Simulation summary

- InGeO3 (space group P-31m, No. 162), aluminum at the germanium position, substituted fraction x = 1/6: N12-SX theoretical energy gap between occupied and unoccupied states 1.348 eV, total spin magnetic moment of the cell 1 μB, maximum atom-resolved spin moment 0.246 μB
- CdZn3O4 (space group R-3m, No. 166), aluminum at the zinc position (site 2 of 2), x_Al = 16.7%: r2SCAN+D3(BJ)-ATM theoretical energy gap between occupied and unoccupied states 0.000 eV
- Ta3Nb3AsP5 (space group Cm, No. 8), neutral phosphorus antisite on the tantalum site (site 1 of 3), cell size N_atoms = 36: MS-B86bl theoretical energy gap between occupied and unoccupied states 0.000 eV
- CdIn15P8As6Sb2 (space group P1, No. 1): OFR2 theoretical energy gap between occupied and unoccupied states 0.000 eV
- SrBi2O4 (space group C2/m, No. 12), phosphorus at the oxygen position (site 2 of 4), substituted fraction x = 1/16: DFT-HSE06 theoretical energy gap between occupied and unoccupied states 1.445 eV, total spin magnetic moment of the cell 1 μB, maximum atom-resolved spin moment 0.351 μB
- MgZr3O (space group Pm-3m, No. 221): DFT-r2SCAN theoretical energy gap between occupied and unoccupied states 0.000 eV
- Zn5SSe3Te (space group R3m), As substituting for S, 1 in 4: DSH theoretical energy gap between occupied and unoccupied states 0.000 eV
- InGa6Sb7 (space group R3m, No. 160): r2SCAN+SOC theoretical energy gap between occupied and unoccupied states 0.025 eV